compound & symmetry & case & method & remark & ΔE (vs. R$\bar{3}$m phase) [meV per atom] \\
\hline
CaYSe$_{2}$ & P6$_{3}$/mmc & - & HSE06 & doubtful: it includes the strain energy of another functional's geometry & 49.80 \\
HfSTe & P2/m & - & RPA@r2SCAN & - & -2.54 \\
Na2O & P63mc & - & r2SCAN+rVV10 & doubtful: it includes the strain energy of another functional's geometry & 0.94 \\
CuAu-ordered In$_{0.5}$Ga$_{0.5}$Sb & P$\bar{4}$m2 & - & SevenNet-l3i5 (machine-learned potential) & - & -136.6 \\
ordered LuTe$_{0.5}$S$_{0.5}$ & P6$_{3}$/mmc & - & LAK & doubtful: it includes the strain energy of another functional's geometry & -44.88 \\
MnTe$_{2}$ & P$\bar{3}$m1 & - & LDA (VWN) & doubtful: it includes the strain energy of another functional's geometry & -6.41 \\
Fe$_{3}$Ni & P4/mmm & - & RPA@PBEsol & doubtful: it includes the strain energy of another functional's geometry & 20.47 \\
MgIn$_{2}$Se$_{4}$ & P$\bar{4}$2m & - & mBEEF & doubtful: it includes the strain energy of another functional's geometry & -6.20 \\
TiSe$_{2}$ & Pnma & - & TM & doubtful: it includes the strain energy of another functional's geometry & 71.74 \\
MgGe$_{2}$ & P6/mmm & - & RPA@r2SCAN & doubtful: it includes the strain energy of another functional's geometry & 206.4 \\
NiTe2 & P63/mmc & - & RPA@r2SCAN & - & 78.68 \\
CsVCl$_{6}$ & F$\bar{4}$3m & - & GGA-PBEsol & - & -8.02 \\
rock-salt ZnSe & - & - & LDA & doubtful: it includes the strain energy of another functional's geometry & 117.2 \\
NaBiS$_{2}$ & R$\bar{3}$m & starting from the P$\bar{3}$m1 structure & LDA & - & 0.33 \\
P & R$\bar{3}$m & starting from the C2/m structure & PBEsol+D3(BJ) & doubtful: it includes the strain energy of another functional's geometry & 0.03 \\
LaY$_{4}$ & Cmmm & - & WC & doubtful: it includes the strain energy of another functional's geometry & 15.06 \\